First-principles data

| Crystal | Theory | Remark | Thermochemical threshold at 0 K [eV] |
|---|---|---|---|
| electron-induced ion-pair dissociation of gaseous Si₂Cl₆ into SiCl₃⁺ and SiCl₃⁻ | CCSD(T)//ωB97X-D3(BJ) | not checked against measurements | 8.28 |